At the transition-state theory with Eckart tunneling on PBE0-D3(BJ)//ωB97X-D3(BJ) level, the gas-phase reaction HfCp2Cl2 + Si(OH)(CH3)(OSiH3)2 → Hf(OSi(CH3)(OSiH3)2)CpCl2 + CpH (second reactant: a molecular model of a silanol beside a methyl; surface modeled: a low-k organosilicate) (remark: not checked against measurements) shows a log₁₀ of the rate coefficient in cm³ molecule⁻¹ s⁻¹ at 100 °C in the high-pressure limit of -22.9, a log₁₀ of the rate coefficient in cm³ molecule⁻¹ s⁻¹ at 200 °C in the high-pressure limit of -21.8, a log₁₀ of the rate coefficient in cm³ molecule⁻¹ s⁻¹ at 300 °C in the high-pressure limit of -21.1 and a log₁₀ of the rate coefficient in cm³ molecule⁻¹ s⁻¹ at 400 °C in the high-pressure limit of -20.5.
At the transition-state theory with Eckart tunneling on PW6B95-D3(BJ)//ωB97X-D3(BJ) level, the oxidative addition reaction Rh(CH2CHCH2)(CO)2 + SiH2Cl2 → Rh(CH2CHCH2)(SiH2Cl)Cl(CO)2 in the gas phase (remark: the same calculation in ωB97M-V missed its lab check on rates; may be far slower at low pressure) shows a log₁₀ of the rate coefficient in cm³ molecule⁻¹ s⁻¹ at 100 °C in the high-pressure limit of -25.5, a log₁₀ of the rate coefficient in cm³ molecule⁻¹ s⁻¹ at 200 °C in the high-pressure limit of -23.4, a log₁₀ of the rate coefficient in cm³ molecule⁻¹ s⁻¹ at 300 °C in the high-pressure limit of -22.0 and a log₁₀ of the rate coefficient in cm³ molecule⁻¹ s⁻¹ at 400 °C in the high-pressure limit of -20.9.
According to transition-state theory with Eckart tunneling on r2SCAN-D4//ωB97X-D3(BJ), the gas-phase reaction MoO2Br2 + SiCl(OSiH3)3 → MoO2BrCl + SiBr(OSiH3)3 (second reactant: a molecular model of a chloride; surface modeled: silica) (remark: not checked against measurements) has a log₁₀ of the rate coefficient in cm³ molecule⁻¹ s⁻¹ at 100 °C in the high-pressure limit of -34.6, a log₁₀ of the rate coefficient in cm³ molecule⁻¹ s⁻¹ at 200 °C in the high-pressure limit of -31.0, a log₁₀ of the rate coefficient in cm³ molecule⁻¹ s⁻¹ at 300 °C in the high-pressure limit of -28.6 and a log₁₀ of the rate coefficient in cm³ molecule⁻¹ s⁻¹ at 400 °C in the high-pressure limit of -26.8.
At the transition-state theory with Eckart tunneling on PBE0-D3(BJ)//ωB97X-D3(BJ) level, the homogeneous gas-phase silylation step SiH3Cl + SiH4 → Si2H6 + HCl (remark: not checked against measurements) shows a log₁₀ of the rate coefficient in cm³ molecule⁻¹ s⁻¹ at 100 °C in the high-pressure limit of -42.7, a log₁₀ of the rate coefficient in cm³ molecule⁻¹ s⁻¹ at 200 °C in the high-pressure limit of -36.2, a log₁₀ of the rate coefficient in cm³ molecule⁻¹ s⁻¹ at 300 °C in the high-pressure limit of -32.0 and a log₁₀ of the rate coefficient in cm³ molecule⁻¹ s⁻¹ at 400 °C in the high-pressure limit of -28.9.
According to transition-state theory with Eckart tunneling on PBE0-D3(BJ)//ωB97X-D3(BJ), the addition reaction RuO4 + H2 → RuO2(OH)2 in the gas phase (remark: not checked against measurements; may be far slower at low pressure) has a log₁₀ of the rate coefficient in cm³ molecule⁻¹ s⁻¹ at 100 °C in the high-pressure limit of -18.1, a log₁₀ of the rate coefficient in cm³ molecule⁻¹ s⁻¹ at 200 °C in the high-pressure limit of -16.8, a log₁₀ of the rate coefficient in cm³ molecule⁻¹ s⁻¹ at 300 °C in the high-pressure limit of -15.9 and a log₁₀ of the rate coefficient in cm³ molecule⁻¹ s⁻¹ at 400 °C in the high-pressure limit of -15.2.
At the transition-state theory with Eckart tunneling on PBE0-D3(BJ)//ωB97X-D3(BJ) level, SiHCl3 + HI → SiCl3I + H2 (gas-phase protonolysis) (remark: the same calculation in ωB97M-V missed its lab check on rates) shows a log₁₀ of the rate coefficient in cm³ molecule⁻¹ s⁻¹ at 100 °C in the high-pressure limit of -36.1, a log₁₀ of the rate coefficient in cm³ molecule⁻¹ s⁻¹ at 200 °C in the high-pressure limit of -31.2, a log₁₀ of the rate coefficient in cm³ molecule⁻¹ s⁻¹ at 300 °C in the high-pressure limit of -28.0 and a log₁₀ of the rate coefficient in cm³ molecule⁻¹ s⁻¹ at 400 °C in the high-pressure limit of -25.7.
According to transition-state theory with Eckart tunneling on PBE0-D3(BJ)//ωB97X-D3(BJ), the gas-phase silylation Ru(EtCp)2 + SiH4 → Ru(EtCp)(SiH3) + EtCpH (EtCpH: 1-ethylcyclopentadiene) (remark: not checked against measurements; in ωB97M-V at 300 °C it's limited by the products' separation, so only an upper bound) has a log₁₀ of the rate coefficient in cm³ molecule⁻¹ s⁻¹ at 100 °C in the high-pressure limit of -46.4, a log₁₀ of the rate coefficient in cm³ molecule⁻¹ s⁻¹ at 200 °C in the high-pressure limit of -37.8, a log₁₀ of the rate coefficient in cm³ molecule⁻¹ s⁻¹ at 300 °C in the high-pressure limit of -32.2 and a log₁₀ of the rate coefficient in cm³ molecule⁻¹ s⁻¹ at 400 °C in the high-pressure limit of -28.2.
At the transition-state theory with Eckart tunneling on r2SCAN-D4//ωB97X-D3(BJ) level, the oxidative addition reaction RhCl(CO)2 + SiH4 → RhH(SiH3)Cl(CO)2 in the gas phase (remark: the same calculation in ωB97M-V missed its lab check on rates; in ωB97M-V at 300 °C it's limited by collisions, so only an upper bound; a lower saddle may exist; overstated, as the saddle lies below the reactants; may be far slower at low pressure) shows a log₁₀ of the rate coefficient in cm³ molecule⁻¹ s⁻¹ at 100 °C in the high-pressure limit of -9.4, a log₁₀ of the rate coefficient in cm³ molecule⁻¹ s⁻¹ at 200 °C in the high-pressure limit of -9.3, a log₁₀ of the rate coefficient in cm³ molecule⁻¹ s⁻¹ at 300 °C in the high-pressure limit of -9.3 and a log₁₀ of the rate coefficient in cm³ molecule⁻¹ s⁻¹ at 400 °C in the high-pressure limit of -9.3.
According to transition-state theory with Eckart tunneling on r2SCAN-D4//ωB97X-D3(BJ), the addition reaction WOCl4 + SiH4 → W(SiH3)(OH)Cl4 in the gas phase (remark: not checked against measurements; may be far slower at low pressure) has a log₁₀ of the rate coefficient in cm³ molecule⁻¹ s⁻¹ at 100 °C in the high-pressure limit of -39.3, a log₁₀ of the rate coefficient in cm³ molecule⁻¹ s⁻¹ at 200 °C in the high-pressure limit of -34.0, a log₁₀ of the rate coefficient in cm³ molecule⁻¹ s⁻¹ at 300 °C in the high-pressure limit of -30.3 and a log₁₀ of the rate coefficient in cm³ molecule⁻¹ s⁻¹ at 400 °C in the high-pressure limit of -27.7.
According to transition-state theory with Eckart tunneling on PBE0-D3(BJ)//ωB97X-D3(BJ), the gas-phase reaction HfCl4 + cyclo[OSiH2OSiH2OSiH2] → Hf(OSiH2OSiH2OSiH2Cl)Cl3 (second reactant: a molecular model of a siloxane ring of three Si; surface modeled: silica) (remark: not checked against measurements) has a log₁₀ of the rate coefficient in cm³ molecule⁻¹ s⁻¹ at 100 °C in the high-pressure limit of -20.4, a log₁₀ of the rate coefficient in cm³ molecule⁻¹ s⁻¹ at 200 °C in the high-pressure limit of -19.1, a log₁₀ of the rate coefficient in cm³ molecule⁻¹ s⁻¹ at 300 °C in the high-pressure limit of -18.2 and a log₁₀ of the rate coefficient in cm³ molecule⁻¹ s⁻¹ at 400 °C in the high-pressure limit of -17.6.
According to transition-state theory with Eckart tunneling on r2SCAN-D4//ωB97X-D3(BJ), the gas-phase oxidative addition Ir(acac) + H2O → IrH(acac)(OH) (acac: acetylacetonate) (remark: the same calculation in ωB97M-V missed its lab check on rates; in ωB97M-V at 300 °C it's limited by collisions, so only an upper bound; overstated, as the saddle lies below the reactants; may be far slower at low pressure) has a log₁₀ of the rate coefficient in cm³ molecule⁻¹ s⁻¹ at 100 °C in the high-pressure limit of -9.3, a log₁₀ of the rate coefficient in cm³ molecule⁻¹ s⁻¹ at 200 °C in the high-pressure limit of -9.2, a log₁₀ of the rate coefficient in cm³ molecule⁻¹ s⁻¹ at 300 °C in the high-pressure limit of -9.2 and a log₁₀ of the rate coefficient in cm³ molecule⁻¹ s⁻¹ at 400 °C in the high-pressure limit of -9.1.
At the transition-state theory with Eckart tunneling on r2SCAN-D4//ωB97X-D3(BJ) level, the gas-phase abstraction Ru(EtCp)2 + H → Ru(cyclo[C(CH2CH2)CHCHCHCH])(EtCp) + H2 (remark: not checked against measurements) shows a log₁₀ of the rate coefficient in cm³ molecule⁻¹ s⁻¹ at 100 °C in the high-pressure limit of -12.0, a log₁₀ of the rate coefficient in cm³ molecule⁻¹ s⁻¹ at 200 °C in the high-pressure limit of -11.7, a log₁₀ of the rate coefficient in cm³ molecule⁻¹ s⁻¹ at 300 °C in the high-pressure limit of -11.5 and a log₁₀ of the rate coefficient in cm³ molecule⁻¹ s⁻¹ at 400 °C in the high-pressure limit of -11.3.
According to transition-state theory with Eckart tunneling on r2SCAN-D4//ωB97X-D3(BJ), the gas-phase oxygen transfer Ru(dmbd)(CO)2 + N2O → RuO(dmbd)(CO)2 + N2 (dmbd: 2,3-dimethylbutadiene) (remark: the same calculation in ωB97M-V missed its lab check on rates; spin-contaminated; part of the path wasn't followed, so the barrier may be higher) has a log₁₀ of the rate coefficient in cm³ molecule⁻¹ s⁻¹ at 100 °C in the high-pressure limit of -23.5, a log₁₀ of the rate coefficient in cm³ molecule⁻¹ s⁻¹ at 200 °C in the high-pressure limit of -21.4, a log₁₀ of the rate coefficient in cm³ molecule⁻¹ s⁻¹ at 300 °C in the high-pressure limit of -20.1 and a log₁₀ of the rate coefficient in cm³ molecule⁻¹ s⁻¹ at 400 °C in the high-pressure limit of -19.1.
At the transition-state theory with Eckart tunneling on CCSD(T)//ωB97X-D3(BJ) level, the gas-phase reaction H2O + cyclo[NHSiH2NHSiH2] → NH2SiH2NHSiH2OH (second reactant: a molecular model of a silazane ring of two Si; surface modeled: silicon nitride) (remark: not checked against measurements; a structure keeps a stray imaginary mode) shows a log₁₀ of the rate coefficient in cm³ molecule⁻¹ s⁻¹ at 100 °C in the high-pressure limit of -22.0, a log₁₀ of the rate coefficient in cm³ molecule⁻¹ s⁻¹ at 200 °C in the high-pressure limit of -20.2, a log₁₀ of the rate coefficient in cm³ molecule⁻¹ s⁻¹ at 300 °C in the high-pressure limit of -19.1 and a log₁₀ of the rate coefficient in cm³ molecule⁻¹ s⁻¹ at 400 °C in the high-pressure limit of -18.2.
At the transition-state theory with Eckart tunneling on ωB97M-V//ωB97X-D3(BJ) level, the homogeneous gas-phase silylation step SnCl4 + SiH4 → Sn(SiH3)Cl3 + HCl (remark: not checked against measurements) shows a log₁₀ of the rate coefficient in cm³ molecule⁻¹ s⁻¹ at 100 °C in the high-pressure limit of -41.0, a log₁₀ of the rate coefficient in cm³ molecule⁻¹ s⁻¹ at 200 °C in the high-pressure limit of -35.0, a log₁₀ of the rate coefficient in cm³ molecule⁻¹ s⁻¹ at 300 °C in the high-pressure limit of -31.0 and a log₁₀ of the rate coefficient in cm³ molecule⁻¹ s⁻¹ at 400 °C in the high-pressure limit of -28.1.
According to transition-state theory with Eckart tunneling on ωB97M-V//ωB97X-D3(BJ), the gas-phase ligand exchange TiF4 + SiH2Cl2 → TiHF3 + SiHCl2F (remark: not checked against measurements) has a log₁₀ of the rate coefficient in cm³ molecule⁻¹ s⁻¹ at 100 °C in the high-pressure limit of -27.9, a log₁₀ of the rate coefficient in cm³ molecule⁻¹ s⁻¹ at 200 °C in the high-pressure limit of -25.1, a log₁₀ of the rate coefficient in cm³ molecule⁻¹ s⁻¹ at 300 °C in the high-pressure limit of -23.2 and a log₁₀ of the rate coefficient in cm³ molecule⁻¹ s⁻¹ at 400 °C in the high-pressure limit of -21.9.
At the transition-state theory with Eckart tunneling on ωB97M-V//ωB97X-D3(BJ) level, the gas-phase reaction WF6 + C6H5OH → W(OC6H5)F5 + HF (second reactant: a molecular model of a phenolic hydroxyl; surface modeled: an oxidised carbon mask, or a resist) (remark: not checked against measurements) shows a log₁₀ of the rate coefficient in cm³ molecule⁻¹ s⁻¹ at 100 °C in the high-pressure limit of -24.9, a log₁₀ of the rate coefficient in cm³ molecule⁻¹ s⁻¹ at 200 °C in the high-pressure limit of -22.9, a log₁₀ of the rate coefficient in cm³ molecule⁻¹ s⁻¹ at 300 °C in the high-pressure limit of -21.5 and a log₁₀ of the rate coefficient in cm³ molecule⁻¹ s⁻¹ at 400 °C in the high-pressure limit of -20.6.
At the transition-state theory with Eckart tunneling on PBE0-D3(BJ)//ωB97X-D3(BJ) level, SiH2Cl2 + CH3CH(CH3)OH → SiHCl2OCH(CH3)2 + H2 (gas-phase protonolysis) (remark: the same calculation in ωB97M-V missed its lab check on rates) shows a log₁₀ of the rate coefficient in cm³ molecule⁻¹ s⁻¹ at 100 °C in the high-pressure limit of -28.3, a log₁₀ of the rate coefficient in cm³ molecule⁻¹ s⁻¹ at 200 °C in the high-pressure limit of -25.7, a log₁₀ of the rate coefficient in cm³ molecule⁻¹ s⁻¹ at 300 °C in the high-pressure limit of -23.9 and a log₁₀ of the rate coefficient in cm³ molecule⁻¹ s⁻¹ at 400 °C in the high-pressure limit of -22.6.
At the transition-state theory with Eckart tunneling on PBE0-D3(BJ)//ωB97X-D3(BJ) level, the gas-phase ligand exchange MoO2(acac)2 + Si2H6 → MoH(O)2(acac) + CH3C(O)CHC(CH3)OSiH2SiH3 (acac: acetylacetonate) (remark: not checked against measurements; part of the path wasn't followed, so the barrier may be higher) shows a log₁₀ of the rate coefficient in cm³ molecule⁻¹ s⁻¹ at 100 °C in the high-pressure limit of -33.1, a log₁₀ of the rate coefficient in cm³ molecule⁻¹ s⁻¹ at 200 °C in the high-pressure limit of -29.3, a log₁₀ of the rate coefficient in cm³ molecule⁻¹ s⁻¹ at 300 °C in the high-pressure limit of -26.8 and a log₁₀ of the rate coefficient in cm³ molecule⁻¹ s⁻¹ at 400 °C in the high-pressure limit of -25.0.
At the transition-state theory with Eckart tunneling on PBE0-D3(BJ)//ωB97X-D3(BJ) level, the gas-phase abstraction Cu(acac)2 + CH3 → Cu(CH3C(O)CHC(CH2)O)(acac) + CH4 (acac: acetylacetonate) (remark: not checked against measurements) shows a log₁₀ of the rate coefficient in cm³ molecule⁻¹ s⁻¹ at 100 °C in the high-pressure limit of -15.3, a log₁₀ of the rate coefficient in cm³ molecule⁻¹ s⁻¹ at 200 °C in the high-pressure limit of -14.8, a log₁₀ of the rate coefficient in cm³ molecule⁻¹ s⁻¹ at 300 °C in the high-pressure limit of -14.4 and a log₁₀ of the rate coefficient in cm³ molecule⁻¹ s⁻¹ at 400 °C in the high-pressure limit of -14.1.
At the transition-state theory with Eckart tunneling on ωB97M-V//ωB97X-D3(BJ) level, the gas-phase reaction SiCl3(CH2CH2CH3) + Si(OH)2(OSiH3)2 → Si(OH)(OSiH3)2(OSiCl2(CH2CH2CH3)) + HCl (second reactant: a molecular model of a geminal silanol; surface modeled: silica) (remark: not checked against measurements; part of the path wasn't followed, so the barrier may be higher) shows a log₁₀ of the rate coefficient in cm³ molecule⁻¹ s⁻¹ at 100 °C in the high-pressure limit of -25.1, a log₁₀ of the rate coefficient in cm³ molecule⁻¹ s⁻¹ at 200 °C in the high-pressure limit of -23.5, a log₁₀ of the rate coefficient in cm³ molecule⁻¹ s⁻¹ at 300 °C in the high-pressure limit of -22.5 and a log₁₀ of the rate coefficient in cm³ molecule⁻¹ s⁻¹ at 400 °C in the high-pressure limit of -21.7.
According to transition-state theory with Eckart tunneling on CCSD(T)//ωB97X-D3(BJ), the bimolecular gas-phase exchange SiCl4 + SiH2I2 → SiCl3I + SiH2ClI (remark: not checked against measurements; its basis overbinds saddles with such heavy atoms, so the barrier is probably too low) has a log₁₀ of the rate coefficient in cm³ molecule⁻¹ s⁻¹ at 100 °C in the high-pressure limit of -41.6, a log₁₀ of the rate coefficient in cm³ molecule⁻¹ s⁻¹ at 200 °C in the high-pressure limit of -35.9, a log₁₀ of the rate coefficient in cm³ molecule⁻¹ s⁻¹ at 300 °C in the high-pressure limit of -32.2 and a log₁₀ of the rate coefficient in cm³ molecule⁻¹ s⁻¹ at 400 °C in the high-pressure limit of -29.6.
At the transition-state theory with Eckart tunneling on PBE0-D3(BJ)//ωB97X-D3(BJ) level, the gas-phase reaction HfI4 + Si(OH)(OSiH3)3 → Hf(OSi(OSiH3)3)I3 + HI (second reactant: a molecular model of a lone silanol; surface modeled: silica) (remark: not checked against measurements; another of the model's groups binds in the highest saddle, which may lie too low; overstated, as the saddle lies below the reactants) shows a log₁₀ of the rate coefficient in cm³ molecule⁻¹ s⁻¹ at 100 °C in the high-pressure limit of -15.6, a log₁₀ of the rate coefficient in cm³ molecule⁻¹ s⁻¹ at 200 °C in the high-pressure limit of -16.0, a log₁₀ of the rate coefficient in cm³ molecule⁻¹ s⁻¹ at 300 °C in the high-pressure limit of -16.2 and a log₁₀ of the rate coefficient in cm³ molecule⁻¹ s⁻¹ at 400 °C in the high-pressure limit of -16.3.
According to transition-state theory with Eckart tunneling on CCSD(T)//ωB97X-D3(BJ), the homogeneous gas-phase silylation step RhCl(CO)2 + Si2H6 → Rh(SiH3)(CO)2 + SiH3Cl (remark: not checked against measurements; in ωB97M-V at 300 °C it's limited by collisions, so only an upper bound; overstated, as the saddle lies below the reactants; its basis overbinds saddles with such heavy atoms, so the barrier is probably too low) has a log₁₀ of the rate coefficient in cm³ molecule⁻¹ s⁻¹ at 100 °C in the high-pressure limit of -9.5, a log₁₀ of the rate coefficient in cm³ molecule⁻¹ s⁻¹ at 200 °C in the high-pressure limit of -9.4, a log₁₀ of the rate coefficient in cm³ molecule⁻¹ s⁻¹ at 300 °C in the high-pressure limit of -9.4 and a log₁₀ of the rate coefficient in cm³ molecule⁻¹ s⁻¹ at 400 °C in the high-pressure limit of -9.4.